We ran DFT (PBEsol) on Ga4AlPAs4 in R3m (+1% biaxial strain in the (0001) plane) and found that its strain normal to the (0001) plane is -0.472 %. We ran r2SCAN+D3(BJ) on trigonal ordered GaTe$_{0.5}$Se$_{0.5}$ in P3m1 (-1.6% biaxial strain in the (0001) plane) and found that its strain normal to the (0001) plane is 0.813 %. When HfCo6Ge6 in P6/mmm (+2.4% biaxial strain in the (0001) plane) is calculated with DFT (PBEsol), the strain normal to the (0001) plane is -1.274 %. When trigonal ordered MoS$_{1.5}$Se$_{0.5}$ in P-3m1 (+1% biaxial strain in the (0001) plane) is calculated with PBE+D3(BJ), the strain normal to the (0001) plane is -0.347 %. We ran DFT (PBEsol) on 6H-silicon carbide (+2% biaxial strain in the (0001) plane) and found that its strain normal to the (0001) plane is -0.403 %. When hexagonal SnTe$_4$W in P-6m2 (+1.5% biaxial strain in the (0001) plane) is calculated with rev-vdW-DF2, the strain normal to the (0001) plane is -0.542 %. When low quartz (silica) (+1% biaxial strain in the (0001) plane) is calculated with DFT (PBEsol), the strain normal to the (0001) plane is -0.118 %. When YLuO3 in P3m1 (-3% biaxial strain in the (0001) plane) is calculated with DFT (PBE), the strain normal to the (0001) plane is 3.356 %. We ran PBE+D3(BJ) on rhombohedral ordered AlSe$_{0.5}$S$_{0.5}$ in R3m (-1.2% biaxial strain in the (0001) plane) and found that its strain normal to the (0001) plane is 0.625 %. When trigonal NbSe$_2$Te$_2$W in P3m1 (-3% biaxial strain in the (0001) plane) is calculated with PBE+D3(BJ), the strain normal to the (0001) plane is 1.646 %. We ran DFT (PBEsol) on CaMgTe2 in P3m1 (+3.6% biaxial strain in the (0001) plane) and found that its strain normal to the (0001) plane is -5.729 %. We ran DFT (PBE) on hexagonal Sc$_2$SeTe$_2$ in P-6m2 (-1% biaxial strain in the (0001) plane) and found that its strain normal to the (0001) plane is 0.187 %. We ran DFT (PBEsol) on rhombohedral AlInO$_3$ in R32 (-3% biaxial strain in the (0001) plane) and found that its strain normal to the (0001) plane is 2.639 %. When trigonal C$_3$GeSi$_3$Sn in P3m1 (-1% biaxial strain in the (0001) plane) is calculated with rev-vdW-DF2, the strain normal to the (0001) plane is 0.306 %. When rhombohedral SSb$_2$SeTe in R3m (+0.75% biaxial strain in the (0001) plane) is calculated with PBE+D3(BJ), the strain normal to the (0001) plane is -0.802 %. When CaCu5-type Ni$_5$Th (+1.5% biaxial strain in the (0001) plane) is calculated with DFT (PBEsol), the strain normal to the (0001) plane is -1.106 %. When rhombohedral ordered In$_{0.25}$Al$_{0.75}$As in R3m (-1.6% biaxial strain in the (0001) plane) is calculated with DFT (PBE), the strain normal to the (0001) plane is 0.827 %. We ran DFT (PBEsol) on trigonal CdHgTe$_3$Zn in P3m1 (-2.4% biaxial strain in the (0001) plane) and found that its strain normal to the (0001) plane is 1.881 %. We ran DFT (PBEsol) on BaFe2HfO6 in R3 (-3.6% biaxial strain in the (0001) plane) and found that its strain normal to the (0001) plane is 3.310 %. When trigonal Hf$_2$S$_3$Se$_3$Ta in P3m1 (-2.4% biaxial strain in the (0001) plane) is calculated with PBE+D3(BJ), the strain normal to the (0001) plane is 0.908 %. When Zr2TiN3 in P-3m1 (-1.5% biaxial strain in the (0001) plane) is calculated with DFT (PBEsol), the strain normal to the (0001) plane is 1.306 %. We ran DFT (PBEsol) on Zn4S3O in P3m1 (-2% biaxial strain in the (0001) plane) and found that its strain normal to the (0001) plane is 1.478 %. We ran PBE+D3(BJ) on trigonal ordered In$_{0.75}$Ga$_{0.25}$Se$_{0.5}$S$_{0.5}$ in P3m1 (-2% biaxial strain in the (0001) plane) and found that its strain normal to the (0001) plane is 1.185 %. When Hg2STe in P3m1 (-2% biaxial strain in the (0001) plane) is calculated with DFT (r2SCAN), the strain normal to the (0001) plane is 1.735 %.